DFT results

Task: estimate the HSE06 on r2SCAN geometries result for an O atom (bonded to 1 Ga and 2 Zn; to 1 Ga and 3 Zn without the defect; 2.92 Å from the defect) at an O vacancy holding two H (charge 0; as two H on metals; the missing O was bonded to 2 Ga and 1 Zn; nearest metals Ga at 1.8 Å, Zn at 1.9 Å, Ga at 2.2 Å, Zn at 3.2 Å and Ga at 3.2 Å) in amorphous Ga-Zn-O with Ga:Zn = 1:1 (remark: such values missed their lab check; a learned potential made the glass).
Answer: ¹⁷O quadrupole coupling constant (C_Q) 5.36 MHz

Task: estimate the HSE06 on r2SCAN geometries result for an O atom (bonded to 2 In and 2 Zn at 1.99 to 2.14 Å) in amorphous-phase InGaZnO₄ (defect-free, quenched sample 7) (remark: such values missed their lab check; a learned potential made the glass).
Answer: ¹⁷O quadrupole coupling constant (C_Q) -2.86 MHz

Task: estimate the DFT-r2SCAN result for an O atom (bonded to 3 Ga; 2.52 Å from the defect) at interstitial H (charge -1; as H on metal; nearest metals Ga at 1.5 Å, Ga at 1.8 Å, Ga at 3.0 Å, Ga at 3.1 Å and Ga at 3.2 Å) in amorphous Ga-Zn-O with Ga:Zn = 5:1 (remark: such values missed their lab check; a learned potential made the glass; usually not the lowest form at this charge).
Answer: ¹⁷O quadrupole coupling constant (C_Q) 5.67 MHz and quadrupolar asymmetry 0.40

Q: What does DFT-r2SCAN give for an O atom (bonded to 4 In; 3.14 Å from the defect) at an O vacancy (charge +2; the missing O was bonded to 4 In; nearest metals In at 2.3 Å, In at 2.4 Å, In at 2.4 Å, In at 2.8 Å and In at 3.4 Å) in amorphous indium gallium zinc oxide with an atomic ratio of In:Ga:Zn = 10:1:1 (remark: such values missed their lab check; a learned potential made the glass)?
A: The ¹⁷O quadrupole coupling constant (C_Q) is -2.05 MHz and the quadrupolar asymmetry is 0.10.

Task: estimate the HSE06 on r2SCAN geometries result for an O atom (bonded to 1 Ga and 2 Zn; 3.42 Å from the defect) at interstitial H (charge +1; as a hydroxyl; nearest metals Zn at 2.5 Å, Zn at 2.7 Å, Zn at 2.8 Å, Ga at 2.8 Å and Ga at 3.1 Å) in amorphous Ga-Zn-O with Ga:Zn = 1:2 (remark: such values missed their lab check; a learned potential made the glass; includes a lasting rearrangement of the glass).
Answer: ¹⁷O quadrupole coupling constant (C_Q) 5.34 MHz

Task: estimate the DFT-r2SCAN result for an O atom (bonded to 4 In; 3.65 Å from the defect) at an O vacancy (charge +2; the missing O was bonded to 1 In, 2 Ga and 1 Zn; nearest metals Zn at 2.0 Å, In at 2.1 Å, Ga at 2.2 Å, Ga at 2.3 Å and In at 3.7 Å) in amorphous indium gallium zinc oxide with an atomic ratio of In:Ga:Zn = 3:1:2 (remark: such values missed their lab check; a learned potential made the glass; includes a lasting rearrangement of the glass).
Answer: ¹⁷O quadrupole coupling constant (C_Q) -2.91 MHz and quadrupolar asymmetry 0.52

Task: estimate the DFT-r2SCAN result for an O atom (bonded to 1 In, 2 Ga and 1 Zn; to 1 In and 2 Ga without the defect; 3.03 Å from the defect) at an O vacancy holding two H (charge +2; as one H on metal and a hydroxyl; the missing O was bonded to 2 In and 1 Zn; nearest metals In at 1.9 Å, Zn at 2.3 Å, In at 2.6 Å, Ga at 2.9 Å and Ga at 3.3 Å) in amorphous In-Ga-Zn oxide (In:Ga:Zn = 3:2:1) (remark: such values missed their lab check; a learned potential made the glass).
Answer: ¹⁷O quadrupole coupling constant (C_Q) 2.67 MHz and quadrupolar asymmetry 0.36

Task: estimate the DFT-r2SCAN result for an O atom (bonded to 1 Ga and 3 Zn; 2.30 Å from the defect) at interstitial H (charge +1; as a hydroxyl; nearest metals Ga at 2.3 Å, Zn at 2.4 Å, Zn at 2.7 Å, Zn at 2.7 Å and Ga at 3.2 Å) in amorphous indium gallium zinc oxide with an atomic ratio of In:Ga:Zn = 1:3:2 (remark: such values missed their lab check; a learned potential made the glass).
Answer: ¹⁷O quadrupole coupling constant (C_Q) 2.76 MHz and quadrupolar asymmetry 0.33